Formula & Space group & Case & Theory & Remark & Result \\
\hline
rhombohedral BaTiO$_{3}$ & R3m, No. 160 & substitutional Cd on the Ba site & DD-RSH-CAM & - & distance from the Cd atom to its nearest neighbour, O (charge +4) 2.29 Å; displacement of the Cd atom from the lattice site (charge +4) 0.69 Å; distance from the Cd atom to its nearest neighbour, O (charge +2) 2.32 Å; displacement of the Cd atom from the lattice site (charge +2) 0.53 Å; distance from the Cd atom to its nearest neighbour, O (charge 0) 2.29 Å; displacement of the Cd atom from the lattice site (charge 0) 0.60 Å \\
Pb$_{2}$ZrTiO$_{6}$ & R3m, No. 160 & substitutional Cd on the Pb site, at the 3a Wyckoff position with 9 O nearest neighbours, average distance 2.77 Å & r²SCAN & this charge state isn't settled & distance from the Cd atom to its nearest neighbour, O (charge +2) 2.24 Å; displacement of the Cd atom from the lattice site (charge +2) 0.38 Å; distance from the Cd atom to its nearest neighbour, O (charge 0) 2.32 Å; displacement of the Cd atom from the lattice site (charge 0) 0.31 Å; distance from the Cd atom to its nearest neighbour, O (charge -2) 2.87 Å; displacement of the Cd atom from the lattice site (charge -2) 0.26 Å \\